Crystal & Space group & Theory & Formation energy [eV/atom] \\
\hline
monoclinic Co2SnTa4Se12 & C2/m & r2SCAN+rVV10 & -0.72 \\
rhombohedral Zr2Ni14Si3 & R-3m & r2SCAN & -0.47 \\
orthorhombic NaAuThTe3 & Cmcm & r2SCAN+rVV10 & -1.05 \\
tetragonal SrNb4O6 & P4/mmm & r2SCAN & -2.64 \\